a-Sn$_{24.3}$In$_{8.4}$Al$_{2.5}$O$_{64.9}$ by r2SCAN+rVV10 (remark: a learned potential made the glass) => Born effective charge averaged over Al atoms 2.98 e, Born effective charge averaged over In atoms 3.36 e, Born effective charge averaged over O atoms -2.07 e, Born effective charge averaged over Sn atoms 4.07 e
a-Hf$_{26}$Sc$_{11.7}$O$_{48}$N$_{14.3}$ by r2SCAN+rVV10 (remark: a learned potential made the glass) => Born effective charge averaged over Hf atoms 4.87 e, Born effective charge averaged over N atoms -3.20 e, Born effective charge averaged over O atoms -2.62 e, Born effective charge averaged over Sc atoms 3.81 e
a-Si$_{26.8}$Al$_{12.4}$B$_{2.1}$O$_{25.9}$N$_{32.9}$ by r2SCAN+rVV10 (remark: a learned potential made the glass) => Born effective charge averaged over Al atoms 2.80 e, Born effective charge averaged over B atoms 1.93 e, Born effective charge averaged over N atoms -2.29 e, Born effective charge averaged over O atoms -1.94 e, Born effective charge averaged over Si atoms 3.24 e
a-Si$_{19.1}$Mg$_{10.3}$Al$_{8.8}$O$_{61.8}$ by r2SCAN+rVV10 (remark: a learned potential made the glass) => Born effective charge averaged over Al atoms 2.68 e, Born effective charge averaged over Mg atoms 2.05 e, Born effective charge averaged over O atoms -1.69 e, Born effective charge averaged over Si atoms 3.11 e
a-Sb$_2$SeS by r2SCAN+rVV10 (remark: a learned potential made the glass) => Born effective charge averaged over S atoms -2.47 e, Born effective charge averaged over Sb atoms 2.43 e, Born effective charge averaged over Se atoms -2.33 e
a-Hf$_{17.5}$Zr$_{13.7}$Sr$_{3.1}$O$_{65.6}$ by r2SCAN+rVV10 (remark: a learned potential made the glass) => Born effective charge averaged over Hf atoms 4.94 e, Born effective charge averaged over O atoms -2.51 e, Born effective charge averaged over Sr atoms 2.66 e, Born effective charge averaged over Zr atoms 5.06 e
a-Si$_{27}$La$_{6.8}$B$_{4.2}$O$_{45.3}$N$_{16.8}$ by r2SCAN+rVV10 (remark: a learned potential made the glass) => Born effective charge averaged over B atoms 2.10 e, Born effective charge averaged over La atoms 3.96 e, Born effective charge averaged over N atoms -2.21 e, Born effective charge averaged over O atoms -1.90 e, Born effective charge averaged over Si atoms 3.23 e
amorphous Ti78Zr22 oxide by r2SCAN+rVV10 (remark: a learned potential made the glass) => Born effective charge averaged over O atoms -2.67 e, Born effective charge averaged over Ti atoms 5.27 e, Born effective charge averaged over Zr atoms 5.57 e
amorphous N55Si40H5 at 2.577 g/cm³ by r2SCAN+rVV10 (remark: a learned potential made the glass; the glass is under strong stress) => Born effective charge averaged over H atoms 0.33 e, Born effective charge averaged over N atoms -2.38 e, Born effective charge averaged over Si atoms 3.21 e
a-GeAsSbSe (atomic ratio Ge:As:Sb:Se = 26:5:13:56) by r2SCAN+rVV10 (remark: a learned potential made the glass) => Born effective charge averaged over As atoms 0.43 e, Born effective charge averaged over Ge atoms 2.22 e, Born effective charge averaged over Sb atoms 2.67 e, Born effective charge averaged over Se atoms -1.72 e
a-Al$_{18.2}$Si$_{13.2}$P$_{4.3}$O$_{64.3}$ by r2SCAN+rVV10 (remark: a learned potential made the glass) => Born effective charge averaged over Al atoms 2.74 e, Born effective charge averaged over O atoms -1.66 e, Born effective charge averaged over P atoms 3.55 e, Born effective charge averaged over Si atoms 3.19 e
amorphous Si62H24N7O7 at 2.322 g/cm³ by r2SCAN+rVV10 (remark: a learned potential made the glass) => Born effective charge averaged over H atoms -0.56 e, Born effective charge averaged over N atoms -3.04 e, Born effective charge averaged over O atoms -2.47 e, Born effective charge averaged over Si atoms 0.86 e
a-Al$_{39.7}$Si$_{4.9}$O$_{27.7}$N$_{27.7}$ by r2SCAN+rVV10 (remark: a learned potential made the glass) => Born effective charge averaged over Al atoms 2.70 e, Born effective charge averaged over N atoms -2.34 e, Born effective charge averaged over O atoms -2.04 e, Born effective charge averaged over Si atoms 2.98 e
a-In$_{14.6}$Hf$_{9.9}$Ga$_{7.9}$Zn$_{7.1}$O$_{60.6}$ by r2SCAN+rVV10 (remark: a learned potential made the glass) => Born effective charge averaged over Ga atoms 3.01 e, Born effective charge averaged over Hf atoms 4.86 e, Born effective charge averaged over In atoms 3.29 e, Born effective charge averaged over O atoms -2.23 e, Born effective charge averaged over Zn atoms 2.17 e
a-GeSeS (atomic ratio Ge:Se:S = 28:62:10) by r2SCAN+rVV10 (remark: a learned potential made the glass) => Born effective charge averaged over Ge atoms 2.38 e, Born effective charge averaged over S atoms -1.42 e, Born effective charge averaged over Se atoms -0.84 e
a-GeSiSe (atomic ratio Ge:Si:Se = 25:11:64) by r2SCAN+rVV10 (remark: a learned potential made the glass) => Born effective charge averaged over Ge atoms 2.23 e, Born effective charge averaged over Se atoms -1.26 e, Born effective charge averaged over Si atoms 2.32 e